DFT results

[r²SCAN+rVV10] silicon (100) surface in the 2×1 reconstruction with one chlorine atom at each end of every dimer, etch step (*Si)2(*SiCl)Si• + HCl(g) → (*Si)2(*SiCl)SiCl + H(g) (the dangling bond taking Cl from HCl), A_cell = 1.18 nm²: ΔZPE of reaction (isolated reactants to isolated products) = -0.14 eV
[r²SCAN+rVV10] otherwise H-covered Si(110), reaction I* + H* → HI(g) (recombinative desorption) at two top atoms that surface each other across a trough (Si-I and Ge-H), 1.25 nm² cell: zero-point correction to ΔE_rxn, to the separated products = -0.09 eV